Relaxed structures from a DFT study of an As dangling bond (backed by two Ga and one As) near the interface of Al2O3 on As-terminated GaAs(001)

They can include metastable forms and reference structures, such as a clean host or a free molecule. Learned potentials proposed many of the starting structures, and made any amorphous part.

A reaction's end (Al56As56Ga48H4O78, charge +1, net moment 1 μB), relaxed in r2SCAN:
242
Lattice="11.3358 0 0 0 11.3358 0 -0.0883 -0.3394 31.3893" pbc="T T T"
As 10.124 3.991 0.201
As 3.602 3.549 0.274
As 1.21 6.621 0.293
As 7.493 7.317 0.343
As 0.85 0.389 0.392
H 11.229 5.144 0.375
As 10.299 10.011 0.567
As 4.819 10.14 0.738
As 6.521 0.569 0.939
Ga 8.475 5.389 1.572
Ga 11.264 2.464 1.739
Ga 2.697 5.288 1.723
Ga 5.322 2.662 1.765
Ga 0.034 8.054 1.839
Ga 5.851 8.182 1.91
Ga 2.733 11.004 1.914
Ga 8.541 10.914 2.094
As 7.031 3.938 3.037
As 4.215 6.74 3.098
As 1.345 3.86 3.225
As 9.842 6.702 3.2
As 4.102 1.15 3.315
As 9.892 1.157 3.305
As 1.419 9.479 3.286
As 7.116 9.528 3.482
Ga 5.631 5.331 4.544
Ga 8.393 2.568 4.629
Ga 11.259 5.28 4.626
Ga 2.722 2.53 4.746
Ga 2.844 8.067 4.668
Ga 5.588 11.029 4.704
Ga 11.321 10.973 4.662
Ga 8.527 8.062 4.779
As 4.229 3.939 6.044
As 1.355 1.046 6.115
As 7.035 1.106 6.068
As 9.837 3.911 6.078
As 1.38 6.674 6.053
As 7.018 6.673 6.086
As 4.197 9.551 6.077
As 9.924 9.558 6.097
Ga 5.611 2.51 7.487
Ga 11.25 2.46 7.498
Ga 2.798 5.295 7.505
Ga 8.436 5.294 7.528
Ga -0.007 8.119 7.49
Ga 5.624 8.14 7.492
Ga 2.782 10.957 7.522
Ga 8.461 10.982 7.482
As 9.86 1.044 8.926
As 4.214 1.066 8.894
As 1.361 3.863 8.899
As 7.025 3.881 8.931
As 4.211 6.724 8.908
As 9.876 6.727 8.897
As 1.377 9.522 8.924
As 7.049 9.555 8.898
Ga 2.781 2.45 10.333
Ga 8.438 2.462 10.34
Ga 5.636 5.329 10.341
Ga 11.277 5.29 10.313
Ga 2.784 8.103 10.343
Ga 8.455 8.126 10.334
Ga 11.272 10.924 10.331
Ga 5.643 10.997 10.316
As 1.367 0.999 11.723
As 4.203 3.914 11.719
As 9.81 3.931 11.733
As 1.366 6.664 11.749
As 4.225 9.545 11.688
As 7.063 1.046 11.774
As 7.066 6.708 11.789
As 9.85 9.52 11.768
Ga 11.205 2.432 13.031
Ga 5.673 2.564 13.118
Ga 5.637 8.176 13.132
Ga 2.796 10.886 13.134
Ga 2.807 5.282 13.202
Ga 11.236 8.034 13.153
Ga 8.463 10.947 13.229
Ga 8.447 5.303 13.308
As 4.284 1.061 14.416
As 1.294 3.787 14.468
As 1.371 9.395 14.513
As 9.92 1.066 14.552
As 4.223 6.797 14.573
As 7.024 9.502 14.63
As 6.997 3.876 14.729
As 9.945 6.662 14.741
Ga 2.54 2.106 15.705
Ga 0.064 10.903 15.879
Ga 5.639 11.059 15.945
Ga 8.511 2.41 16.103
H 3.43 3.772 16.146
Ga 0.003 5.062 16.119
Ga 5.542 5.409 16.079
Ga 2.685 7.997 16.086
Ga 8.568 8.211 16.113
As 9.533 10.154 17.148
As 3.677 10.111 17.16
As 1.824 0.518 17.388
As 7.012 1 17.547
As 10.093 3.54 17.543
As 3.728 4.434 17.522
As 1.833 6.085 17.545
As 7.087 6.731 17.516
H 5.908 2.079 17.715
Al 8.7 5.211 18.584
Al 10.05 9.857 19.409
Al 4.252 10.284 19.5
O 9.752 6.131 19.655
Al 6.411 7.425 19.725
O 10.922 8.352 19.946
O 5.105 8.77 20.035
O 5.317 0.311 20.087
O 8.424 10.155 20.119
O 2.726 1.995 20.246
O 8.176 4.375 20.154
O 2.291 7.608 20.213
O 2.587 10.381 20.176
Al 7.271 0.143 20.274
Al 1.487 0.593 20.447
O 5.477 3.268 20.403
O 5.136 6.275 20.417
Al 1.217 9.112 20.382
O 0.071 10.678 20.399
O 8.253 1.624 20.548
Al 1.553 5.945 20.458
Al 4.442 1.814 20.556
O 0.268 1.971 20.602
O 0.354 4.626 20.564
O 2.855 4.698 20.709
Al 3.971 7.586 20.707
Al 7.242 3.092 20.798
O 7.766 7.762 20.784
Al 1.541 3.299 20.896
Al 9.907 4.769 20.888
Al 9.616 7.436 20.89
Al 4.585 4.719 21.107
Al 9.988 1.678 21.265
Al 7.888 9.255 21.85
O 9.703 3.287 22.049
O 9.74 6.071 22.13
O 9.621 8.914 22.142
O 7.207 10.935 22.107
O 1.082 9.091 22.159
O 1.778 0.628 22.293
O 4.402 1.715 22.33
O 1.354 6.373 22.332
O 3.8 7.723 22.441
Al 10.945 10.137 22.369
O 10.145 0.419 22.485
O 7.01 2.931 22.578
O 1.505 3.456 22.831
O 4.836 4.546 22.824
Al 2.076 7.889 22.948
Al 3.415 0.407 23.016
O 4.153 10.26 22.978
O 6.697 8.54 23.164
Al 4.954 8.823 23.263
Al 5.451 2.624 23.424
Al 8.574 3.08 23.393
Al 1.363 1.833 23.547
Al 1.325 5.103 23.549
Al 7.514 0.243 23.734
Al 9.534 5.959 23.84
O 8.641 1.569 24.218
O 11.203 10.345 24.177
O 8.507 4.53 24.35
O 6.017 0.956 24.356
Al 10.051 0.426 24.495
O 2.757 1.167 24.492
Al 4.592 5.077 24.548
O 2.744 5.636 24.515
O 8.759 7.398 24.451
O -0.023 1.824 24.582
O 11.116 5.39 24.556
O 2.06 8.454 24.631
O 8.655 10.433 24.553
Al 6.742 7.681 24.811
O 4.974 3.348 24.93
O 4.938 8.255 24.939
O 6.284 5.948 25.007
Al 9.124 8.904 25.319
Al 0.789 9.501 25.351
Al 7.505 4.911 25.807
Al 3.482 9.015 25.779
Al 5.621 0.38 25.986
O 4.258 10.608 25.959
Al 2.862 0.544 26.162
Al 2.7 6.067 26.295
O 7.586 8.521 26.263
O 10.737 8.755 26.271
Al -0.002 1.995 26.35
O 4.102 5.048 26.446
Al 10.833 5.13 26.353
O 1.919 10.335 26.352
O 10.306 0.547 26.493
O 9.014 5.611 26.604
Al 4.725 3.41 26.698
O 4.472 1.537 26.83
O 1.707 1.856 26.822
O 6.996 0.074 26.927
O 10.651 3.495 26.931
O 1.105 5.655 26.917
O 3.154 7.691 26.945
O 6.561 3.866 26.953
Al 7.73 8.399 27.987
Al 11.129 8.706 28.079
Al 10.332 0.343 28.258
O 3.756 3.162 28.419
Al 8.853 5.637 28.382
O 7.452 6.73 28.513
Al 6.947 0.138 28.64
Al 1.753 2.375 28.554
O 9.424 8.626 28.609
Al 4.456 1.406 28.73
O 11.18 1.807 28.743
Al 6.827 3.575 28.71
O 10.55 5.511 28.731
O 1.038 7.63 28.674
Al 2.962 7.712 28.74
O 0.201 10.367 28.651
Al 1.044 5.753 28.847
Al 10.568 3.569 28.934
O 8.523 3.977 28.886
O 5.149 -0.231 28.999
O 6.251 1.939 28.995
O 8.811 0.048 29.124
O 2.668 0.901 29.077
O 1.08 3.915 29.094
O 2.902 5.908 29.076
O 7.129 9.54 29.221
O 4.854 7.796 29.275
O 5.673 4.858 29.39
O 2.943 9.437 29.359
Al 1.755 10.755 29.547
Al 3.904 4.502 29.624
Al 6.108 6.57 29.737
Al 4.753 9.551 29.727
Al 8.82 9.751 29.939
H 6.817 0.389 30.87

A reaction's end (Al56As56Ga48H4O78, charge +1, net moment 1 μB), relaxed in r2SCAN:
242
Lattice="11.3358 0 0 0 11.3358 0 -0.0883 -0.3394 31.3893" pbc="T T T"
As 9.624 3.461 0.057
As 3.636 3.523 0.272
As 1.129 6.531 0.281
As 7.537 7.301 0.318
As 0.873 0.398 0.386
H 0.061 5.474 0.515
As 10.327 10.018 0.558
As 4.856 10.147 0.737
As 6.565 0.582 0.926
Ga 8.577 5.275 1.405
Ga 11.163 2.513 1.634
Ga 2.706 5.266 1.702
Ga 5.381 2.671 1.76
Ga 0.04 8.061 1.823
Ga 5.895 8.171 1.883
Ga 2.76 11.011 1.893
Ga 8.578 10.932 2.086
As 7.076 3.962 3.016
As 4.239 6.729 3.063
As 9.843 6.67 3.133
As 1.321 3.842 3.166
As 4.129 1.156 3.293
As 9.94 1.151 3.307
As 1.444 9.477 3.262
As 7.145 9.528 3.459
Ga 5.653 5.316 4.506
Ga 8.413 2.56 4.586
Ga 11.275 5.286 4.569
Ga 2.869 8.059 4.628
Ga 0.006 10.96 4.643
Ga 2.715 2.532 4.691
Ga 8.55 8.032 4.724
Ga 5.608 11.027 4.671
As 7.056 1.103 6.042
As 4.233 3.934 6.012
As 9.86 3.912 6.04
As 1.399 6.67 6.021
As 4.219 9.547 6.049
As 1.38 1.041 6.092
As 7.033 6.668 6.058
As 9.944 9.53 6.069
Ga 5.626 2.506 7.444
Ga 8.486 10.972 7.433
Ga 11.272 2.467 7.452
Ga 2.818 5.3 7.469
Ga 8.46 5.288 7.483
Ga 0.022 8.11 7.459
Ga 5.646 8.137 7.451
Ga 2.811 10.958 7.486
As 9.884 1.044 8.886
As 4.239 1.063 8.874
As 1.384 3.864 8.872
As 7.047 3.879 8.899
As 4.229 6.734 8.887
As 9.901 6.713 8.87
As 1.405 9.527 8.9
As 7.072 9.55 8.864
Ga 2.805 2.455 10.297
Ga 8.465 2.456 10.296
Ga 5.654 5.325 10.295
Ga 11.305 5.286 10.282
Ga 2.815 8.125 10.325
Ga 8.48 8.12 10.283
Ga 11.305 10.943 10.286
Ga 5.671 10.987 10.277
As 1.397 1.004 11.706
As 7.087 1.039 11.741
As 4.228 3.918 11.688
As 9.854 3.901 11.715
As 1.389 6.675 11.722
As 7.087 6.709 11.749
As 9.876 9.527 11.714
As 4.257 9.57 11.698
Ga 11.284 2.45 13.039
Ga 5.674 2.531 13.072
Ga 11.269 8.077 13.101
Ga 5.66 8.157 13.108
Ga 2.852 10.955 13.144
Ga 2.823 5.288 13.16
Ga 8.471 5.287 13.225
Ga 8.488 10.925 13.168
As 9.946 1.031 14.518
As 4.257 1.165 14.473
As 1.393 3.77 14.467
As 4.251 6.781 14.547
As 1.433 9.403 14.478
As 7.009 3.875 14.648
As 7.021 9.54 14.611
As 9.94 6.692 14.657
Ga 0.216 11.008 15.817
Ga 8.425 2.315 15.945
Ga 0.168 5.236 15.947
Ga 5.61 11.096 15.908
Ga 2.84 2.491 15.995
Ga 5.431 5.248 16.026
Ga 8.456 8.125 16.045
Ga 2.731 7.988 16.071
As 9.948 9.736 17.099
As 9.879 3.843 17.194
As 3.688 10.14 17.17
As 1.883 0.592 17.381
As 7.073 0.951 17.503
As 3.715 4.286 17.49
As 1.891 6.055 17.534
As 6.978 6.706 17.512
H 6.068 2.082 17.735
H 10.692 2.985 18.139
Al 8.609 5.308 18.661
Al 10.053 9.868 19.469
Al 4.257 10.302 19.517
O 9.732 6.146 19.699
Al 6.387 7.451 19.746
O 10.915 8.354 19.978
O 5.09 8.781 20.049
O 5.349 0.333 20.083
O 8.211 4.334 20.148
O 8.423 10.183 20.053
O 2.274 7.598 20.223
O 2.594 10.381 20.193
Al 7.277 0.133 20.345
O 2.726 2.008 20.257
Al 1.487 0.603 20.431
O 5.489 3.277 20.42
Al 1.22 9.118 20.405
O 0.079 10.686 20.389
Al 1.544 5.945 20.525
O 5.132 6.296 20.453
O 8.251 1.623 20.562
Al 4.445 1.829 20.571
O 0.246 1.986 20.574
O 0.336 4.627 20.561
Al 3.954 7.598 20.731
Al 7.243 3.088 20.833
O 2.838 4.703 20.755
O 7.755 7.786 20.8
Al 1.537 3.303 20.933
Al 9.903 4.784 20.945
Al 9.611 7.453 20.936
Al 4.578 4.729 21.119
Al 9.989 1.684 21.301
Al 7.861 9.219 21.938
O 9.695 3.292 22.078
O 9.61 8.936 22.147
O 7.234 10.916 22.131
O 9.723 6.083 22.174
O 1.071 9.092 22.177
O 1.763 0.648 22.287
O 4.399 1.721 22.338
O 1.323 6.371 22.364
Al 10.947 10.146 22.419
O 10.151 0.419 22.494
O 3.769 7.732 22.462
O 7.014 2.929 22.603
O 4.838 4.553 22.835
O 1.475 3.458 22.852
O 4.177 10.279 22.913
Al 3.403 0.409 23.016
Al 2.052 7.885 22.989
O 6.667 8.532 23.192
Al 4.921 8.831 23.292
Al 5.445 2.623 23.446
Al 8.573 3.083 23.438
Al 1.348 1.829 23.579
Al 1.304 5.103 23.602
Al 7.519 0.24 23.772
Al 9.525 5.964 23.9
O 8.645 1.562 24.238
O 11.209 10.357 24.206
O 6.016 0.959 24.362
O 8.49 4.536 24.377
O 2.748 1.152 24.493
O 2.733 5.651 24.533
O 8.746 7.421 24.456
Al 10.054 0.428 24.567
O -0.032 1.824 24.616
Al 4.582 5.078 24.57
O 11.107 5.401 24.597
O 8.658 10.422 24.567
O 2.043 8.472 24.654
O 4.942 3.342 24.939
Al 6.713 7.684 24.851
O 6.276 5.951 25.027
O 4.912 8.262 24.958
Al 9.107 8.9 25.366
Al 0.778 9.51 25.398
Al 7.496 4.919 25.85
Al 3.46 9.029 25.818
O 4.254 10.616 25.934
Al 5.613 0.388 26
Al 2.861 0.56 26.181
Al 2.697 6.065 26.333
O 7.561 8.53 26.282
O 10.724 8.758 26.297
Al -0.015 2.005 26.405
O 4.104 5.054 26.45
Al 10.827 5.131 26.425
O 1.929 10.338 26.378
O 10.303 0.529 26.502
O 9.008 5.648 26.61
Al 4.713 3.411 26.718
O 4.46 1.536 26.834
O 1.713 1.876 26.816
O 6.995 0.076 26.925
O 10.618 3.495 26.936
O 6.54 3.859 26.959
O 1.112 5.646 26.95
O 3.147 7.695 26.962
Al 7.705 8.403 28.01
Al 11.114 8.694 28.119
Al 10.33 0.33 28.277
O 3.749 3.168 28.417
Al 8.848 5.662 28.396
O 7.424 6.733 28.496
Al 6.943 0.15 28.645
Al 1.738 2.378 28.561
O 9.403 8.614 28.625
Al 4.446 1.409 28.746
O 11.2 1.796 28.703
Al 6.811 3.582 28.732
O 10.547 5.516 28.732
O 1.038 7.632 28.692
O 0.199 10.356 28.659
Al 2.962 7.713 28.76
O 8.485 4.022 28.866
Al 1.041 5.752 28.903
O 5.142 -0.23 28.986
O 6.236 1.941 28.987
O 8.804 0.024 29.114
O 2.663 0.9 29.066
Al 10.546 3.56 29.09
O 1.072 3.908 29.141
O 2.906 5.908 29.081
O 7.104 9.544 29.236
O 4.849 7.796 29.281
O 5.656 4.864 29.394
O 2.949 9.438 29.369
Al 3.897 4.499 29.637
Al 1.756 10.753 29.558
Al 6.104 6.57 29.745
Al 4.767 9.553 29.732
Al 8.799 9.742 29.965
H 6.855 0.417 30.859

A reaction's end (Al56As56Ga48H4O78, charge +1, net moment 1 μB), relaxed in r2SCAN:
242
Lattice="11.3358 0 0 0 11.3358 0 -0.0883 -0.3394 31.3893" pbc="T T T"
As 10.13 3.995 0.198
As 3.606 3.552 0.272
As 1.219 6.628 0.29
As 7.5 7.321 0.336
As 0.857 0.392 0.387
H 11.235 5.144 0.369
As 10.305 10.014 0.563
As 4.826 10.145 0.735
As 6.529 0.574 0.933
Ga 8.485 5.396 1.568
Ga 11.275 2.468 1.733
Ga 2.708 5.296 1.718
Ga 5.332 2.668 1.759
Ga 0.043 8.062 1.836
Ga 5.862 8.188 1.905
Ga 2.742 11.012 1.91
Ga 8.55 10.921 2.088
As 7.041 3.945 3.032
As 4.227 6.746 3.093
As 1.357 3.865 3.219
As 9.852 6.71 3.197
As 4.113 1.159 3.312
As 9.903 1.163 3.3
As 1.429 9.487 3.283
As 7.127 9.535 3.477
Ga 5.643 5.339 4.539
Ga 8.405 2.576 4.622
Ga 11.273 5.286 4.617
Ga 2.736 2.542 4.744
Ga 2.858 8.075 4.662
Ga -0.003 10.981 4.658
Ga 5.601 11.038 4.697
Ga 8.538 8.072 4.775
As 4.243 3.951 6.045
As 1.395 6.679 6.044
As 1.368 1.056 6.11
As 7.049 1.114 6.062
As 9.853 3.918 6.07
As 7.029 6.682 6.082
As 4.212 9.559 6.071
As 9.936 9.568 6.095
Ga 5.629 2.518 7.481
Ga 11.264 2.469 7.494
Ga 2.815 5.312 7.505
Ga 8.456 5.304 7.516
Ga 0.009 8.122 7.478
Ga 5.638 8.15 7.487
Ga 2.799 10.968 7.512
Ga 8.474 10.993 7.48
As 4.234 1.071 8.887
As 9.873 1.055 8.926
As 1.377 3.875 8.893
As 7.052 3.89 8.919
As 4.224 6.746 8.915
As 9.891 6.737 8.89
As 1.395 9.526 8.907
As 7.063 9.563 8.895
Ga 2.802 2.46 10.318
Ga 8.454 2.474 10.348
Ga 5.669 5.342 10.318
Ga 11.293 5.3 10.304
Ga 8.474 8.137 10.331
Ga 11.285 10.915 10.31
Ga 5.657 11 10.316
Ga 2.802 8.14 10.355
As 1.397 0.976 11.689
As 4.25 3.916 11.687
As 9.84 3.941 11.741
As 1.368 6.69 11.739
As 4.234 9.584 11.718
As 7.078 1.046 11.772
As 7.084 6.721 11.782
As 9.865 9.531 11.769
Ga 11.226 2.383 12.982
Ga 5.677 2.54 13.122
Ga 2.875 5.339 13.125
Ga 5.652 8.189 13.131
Ga 11.262 8.07 13.169
Ga 2.822 10.947 13.192
Ga 8.482 10.961 13.236
Ga 8.452 5.307 13.304
As 1.549 3.608 14.3
As 4.24 1.167 14.499
As 1.39 9.425 14.53
As 9.948 1.077 14.561
As 4.243 6.802 14.565
As 7.009 9.541 14.629
As 7.005 3.877 14.698
As 9.888 6.739 14.743
H 0.507 4.556 14.909
Ga 0.099 10.938 15.912
Ga 5.628 11.109 15.933
Ga 5.439 5.277 16.048
Ga 2.831 2.44 16.09
Ga 8.5 2.425 16.072
Ga 2.711 8.011 16.08
Ga 8.484 8.242 16.15
Ga 11.143 5.364 16.417
As 3.682 10.135 17.163
As 9.551 10.156 17.151
As 1.836 0.555 17.411
As 7.026 1.017 17.54
As 3.692 4.296 17.49
As 1.884 6.079 17.548
As 7.003 6.69 17.497
As 10.063 3.552 17.556
H 5.934 2.109 17.713
Al 8.632 5.214 18.604
Al 10.044 9.85 19.412
Al 4.251 10.272 19.503
O 9.724 6.126 19.641
Al 6.397 7.41 19.723
O 10.917 8.339 19.943
O 5.098 8.759 20.038
O 5.32 0.302 20.081
O 8.414 10.148 20.115
O 2.724 1.996 20.241
O 8.153 4.372 20.169
O 2.284 7.593 20.218
O 2.59 10.359 20.184
Al 7.267 0.136 20.281
Al 1.483 0.587 20.396
O 5.475 3.252 20.405
O 5.133 6.269 20.436
Al 1.214 9.102 20.385
O 0.064 10.665 20.4
O 8.25 1.617 20.546
Al 1.548 5.938 20.484
Al 4.437 1.803 20.552
O 0.258 1.967 20.582
O 0.343 4.625 20.556
O 2.838 4.691 20.733
Al 3.965 7.576 20.713
Al 7.232 3.078 20.806
O 7.757 7.756 20.776
Al 1.533 3.292 20.893
Al 9.896 4.764 20.881
Al 9.606 7.432 20.884
Al 4.575 4.705 21.091
Al 9.986 1.672 21.26
Al 7.88 9.246 21.847
O 9.696 3.281 22.044
O 9.735 6.066 22.122
O 9.615 8.911 22.135
O 7.203 10.928 22.108
O 1.074 9.08 22.161
O 1.765 0.623 22.269
O 4.395 1.697 22.325
O 1.34 6.368 22.34
O 3.79 7.715 22.447
Al 10.943 10.135 22.363
O 10.14 0.416 22.482
O 7.006 2.914 22.583
O 1.487 3.446 22.828
O 4.83 4.525 22.815
Al 3.396 0.394 22.999
Al 2.068 7.882 22.953
O 4.143 10.251 22.98
O 6.69 8.532 23.161
Al 4.946 8.815 23.263
Al 5.439 2.615 23.417
Al 8.571 3.071 23.392
Al 1.349 1.817 23.533
Al 1.318 5.09 23.55
Al 7.509 0.237 23.735
Al 9.529 5.952 23.832
O 8.637 1.562 24.22
O 11.199 10.34 24.173
O 8.503 4.524 24.344
O 6.011 0.948 24.355
O 8.756 7.39 24.445
Al 10.046 0.419 24.493
O 2.741 1.15 24.479
Al 4.586 5.065 24.537
O 2.74 5.625 24.511
O -0.031 1.817 24.578
O 11.109 5.381 24.552
O 2.054 8.445 24.634
O 8.651 10.426 24.55
Al 6.737 7.673 24.807
O 4.965 3.338 24.925
O 4.935 8.249 24.939
O 6.279 5.939 24.999
Al 9.119 8.896 25.315
Al 0.784 9.496 25.349
Al 7.5 4.904 25.801
Al 3.478 9.008 25.778
Al 5.615 0.372 25.982
O 4.251 10.601 25.958
Al 2.855 0.537 26.153
Al -0.006 1.989 26.343
Al 10.828 5.123 26.348
Al 2.699 6.06 26.29
O 7.582 8.511 26.26
O 10.732 8.749 26.268
O 4.099 5.041 26.442
O 1.912 10.329 26.353
O 10.303 0.54 26.492
O 9.01 5.603 26.6
Al 4.721 3.403 26.693
O 4.467 1.531 26.825
O 1.703 1.85 26.817
O 6.99 0.064 26.923
O 10.649 3.488 26.928
O 6.558 3.859 26.947
O 1.102 5.649 26.911
O 3.153 7.684 26.944
Al 7.728 8.393 27.983
Al 11.126 8.701 28.076
Al 10.33 0.338 28.257
O 3.753 3.156 28.415
Al 8.85 5.63 28.378
Al 1.751 2.37 28.548
O 7.451 6.725 28.509
Al 6.945 0.132 28.635
O 9.422 8.62 28.607
Al 4.453 1.399 28.723
O 11.178 1.801 28.744
Al 6.825 3.568 28.704
O 10.548 5.506 28.727
O 1.035 7.624 28.669
Al 2.96 7.706 28.738
O 0.198 10.361 28.651
Al 1.042 5.747 28.837
Al 10.566 3.563 28.931
O 8.521 3.97 28.884
O 5.147 -0.237 28.996
O 6.248 1.933 28.989
O 8.808 0.041 29.122
O 2.666 0.897 29.074
O 1.079 3.91 29.09
O 2.899 5.901 29.071
O 7.126 9.534 29.218
O 4.851 7.79 29.276
O 5.672 4.853 29.386
O 2.942 9.431 29.358
Al 1.754 10.75 29.541
Al 3.903 4.497 29.618
Al 6.108 6.564 29.734
Al 4.752 9.545 29.724
Al 8.818 9.744 29.937
H 6.822 0.393 30.864

A reaction's end (Al56As56Ga48H4O78, charge +1, net moment 1 μB), relaxed in r2SCAN:
242
Lattice="11.3358 0 0 0 11.3358 0 -0.0883 -0.3394 31.3893" pbc="T T T"
As 9.623 3.466 0.049
As 3.633 3.521 0.273
As 1.116 6.526 0.272
As 7.542 7.311 0.314
As 0.871 0.404 0.382
H 0.051 5.471 0.518
As 10.326 10.024 0.559
As 4.856 10.155 0.741
As 6.566 0.589 0.923
Ga 8.579 5.283 1.398
Ga 11.163 2.52 1.625
Ga 2.704 5.271 1.693
Ga 5.381 2.677 1.757
Ga 0.037 8.07 1.812
Ga 5.898 8.18 1.879
Ga 2.757 11.021 1.887
Ga 8.577 10.941 2.083
As 7.074 3.974 3.005
As 4.236 6.74 3.049
As 9.841 6.68 3.123
As 1.316 3.851 3.156
As 4.125 1.167 3.287
As 9.938 1.163 3.298
As 1.442 9.486 3.251
As 7.144 9.539 3.454
Ga 5.65 5.329 4.494
Ga 8.412 2.575 4.575
Ga 11.272 5.296 4.558
Ga 2.869 8.073 4.615
Ga 0.005 10.972 4.632
Ga 2.712 2.546 4.682
Ga 8.549 8.043 4.715
Ga 5.605 11.04 4.661
As 7.052 1.121 6.026
As 9.854 3.928 6.03
As 4.227 3.953 5.997
As 1.395 6.685 6
As 7.028 6.683 6.045
As 4.214 9.563 6.036
As 1.374 1.057 6.08
As 9.941 9.545 6.055
Ga 5.622 2.526 7.426
Ga 11.267 2.483 7.441
Ga 0.021 8.123 7.439
Ga 5.643 8.156 7.438
Ga 8.482 10.992 7.414
Ga 2.81 5.321 7.45
Ga 8.452 5.305 7.472
Ga 2.807 10.977 7.472
As 7.068 9.575 8.845
As 4.235 1.088 8.854
As 9.874 1.062 8.87
As 1.377 3.89 8.853
As 7.035 3.898 8.884
As 9.898 6.734 8.851
As 4.218 6.755 8.866
As 1.398 9.542 8.878
Ga 2.804 2.488 10.273
Ga 8.454 2.476 10.281
Ga 5.637 5.348 10.274
Ga 11.291 5.302 10.268
Ga 8.481 8.148 10.258
Ga 2.811 8.151 10.306
Ga 5.67 11.017 10.257
Ga 11.294 10.953 10.26
As 1.389 1.028 11.653
As 7.078 1.065 11.733
As 4.222 3.941 11.681
As 9.838 3.919 11.7
As 1.379 6.702 11.697
As 7.082 6.734 11.705
As 4.254 9.604 11.671
As 9.864 9.555 11.704
Ga 11.263 2.435 13.001
Ga 5.681 2.568 13.076
Ga 2.796 5.311 13.138
Ga 11.252 8.088 13.079
Ga 5.683 8.2 13.06
Ga 2.852 11.014 13.095
Ga 8.433 5.308 13.198
Ga 8.486 10.965 13.17
As 1.345 3.778 14.419
As 1.4 9.495 14.407
As 9.91 1.086 14.529
As 4.245 1.204 14.46
As 4.282 6.813 14.484
As 9.894 6.709 14.618
As 7.015 9.572 14.602
As 7.02 3.895 14.662
Ga 0.189 11.064 15.804
Ga 11.215 5.04 15.893
Ga 2.829 8.19 15.9
Ga 5.628 11.159 15.894
Ga 2.79 2.517 15.965
Ga 5.463 5.306 16.007
Ga 8.434 8.133 16.034
Ga 8.523 2.462 16.06
As 1.902 6.084 16.993
As 9.964 9.724 17.082
As 3.695 10.209 17.155
As 1.856 0.634 17.383
As 3.673 4.36 17.43
As 7.082 0.991 17.502
As 10.123 3.59 17.491
As 7.028 6.665 17.512
H 6.061 2.102 17.761
H 1.424 6.331 18.408
Al 8.704 5.206 18.596
Al 10.05 9.858 19.457
Al 4.248 10.272 19.51
O 9.735 6.121 19.692
Al 6.389 7.407 19.731
O 10.905 8.337 19.965
O 5.064 8.737 20.017
O 8.42 10.166 20.046
O 5.331 0.301 20.088
O 8.188 4.342 20.154
O 2.235 7.497 20.237
O 2.579 10.324 20.179
Al 7.275 0.123 20.318
O 2.729 1.987 20.268
Al 1.484 0.579 20.442
O 5.478 3.255 20.422
Al 1.201 9.08 20.404
O 0.074 10.666 20.397
O 5.13 6.265 20.459
O 8.247 1.608 20.563
Al 4.446 1.8 20.587
O 0.26 1.968 20.614
O 0.354 4.637 20.624
Al 3.94 7.558 20.718
Al 7.243 3.078 20.826
O 2.844 4.688 20.812
Al 1.548 5.915 20.797
O 7.745 7.769 20.791
Al 9.888 4.766 20.936
Al 9.596 7.426 20.922
Al 1.534 3.274 20.952
Al 4.594 4.705 21.146
Al 9.984 1.669 21.296
Al 7.86 9.207 21.919
O 9.69 3.276 22.074
O 9.606 8.918 22.137
O 7.228 10.901 22.118
O 9.732 6.067 22.178
O 1.064 9.062 22.177
O 1.775 0.62 22.298
O 4.4 1.704 22.353
Al 10.937 10.128 22.417
O 10.147 0.404 22.495
O 1.319 6.371 22.515
O 3.758 7.72 22.451
O 7.01 2.909 22.6
O 1.482 3.446 22.893
O 4.852 4.536 22.86
O 4.171 10.253 22.914
Al 3.412 0.39 23.035
Al 2.065 7.912 23.036
O 6.671 8.512 23.183
Al 4.928 8.809 23.286
Al 8.569 3.067 23.432
Al 5.449 2.609 23.457
Al 1.349 1.803 23.59
Al 1.309 5.062 23.715
Al 7.519 0.223 23.76
Al 9.534 5.942 23.91
O 8.641 1.547 24.236
O 11.211 10.34 24.208
O 6.016 0.936 24.364
O 8.489 4.517 24.374
O 2.748 1.131 24.507
O 8.752 7.404 24.459
Al 10.05 0.414 24.565
O -0.034 1.806 24.624
Al 4.601 5.061 24.6
O 2.76 5.615 24.592
O 8.659 10.408 24.563
O 11.098 5.375 24.654
O 2.058 8.493 24.685
Al 6.728 7.665 24.845
O 4.947 3.321 24.956
O 6.284 5.934 25.033
O 4.919 8.241 24.953
Al 9.112 8.887 25.364
Al 0.779 9.525 25.425
Al 3.48 9.009 25.832
Al 7.5 4.894 25.851
O 4.255 10.6 25.941
Al 5.617 0.369 26.005
Al 2.862 0.553 26.2
O 7.564 8.52 26.278
O 10.726 8.75 26.305
Al -0.018 1.99 26.413
Al 2.734 6.034 26.39
O 1.921 10.349 26.415
O 10.303 0.511 26.508
O 4.151 5.041 26.491
Al 10.821 5.128 26.495
O 8.989 5.633 26.613
Al 4.73 3.387 26.735
O 4.464 1.517 26.844
O 1.713 1.88 26.822
O 6.998 0.06 26.932
O 10.607 3.473 26.965
O 6.556 3.829 26.968
O 1.139 5.614 26.968
O 3.167 7.683 26.98
Al 7.702 8.398 28.006
Al 11.111 8.678 28.129
Al 10.328 0.31 28.283
O 3.754 3.153 28.428
Al 8.834 5.662 28.396
O 7.413 6.731 28.495
Al 1.736 2.368 28.571
O 9.398 8.597 28.63
Al 6.943 0.136 28.651
O 11.204 1.773 28.712
Al 6.818 3.569 28.743
O 10.551 5.52 28.665
O 1.043 7.62 28.695
O 0.193 10.338 28.67
Al 4.446 1.397 28.757
Al 2.963 7.707 28.776
O 8.488 4.023 28.879
Al 1.048 5.739 28.913
O 5.141 -0.241 28.991
O 6.238 1.929 28.997
O 8.801 0.008 29.121
O 2.662 0.888 29.067
Al 10.539 3.536 29.071
O 1.061 3.896 29.149
O 2.913 5.895 29.08
O 7.099 9.534 29.236
O 4.843 7.786 29.299
O 5.664 4.854 29.403
O 2.947 9.43 29.381
Al 3.906 4.488 29.641
Al 1.753 10.743 29.56
Al 4.766 9.546 29.742
Al 6.103 6.564 29.751
Al 8.793 9.724 29.973
H 6.855 0.416 30.855
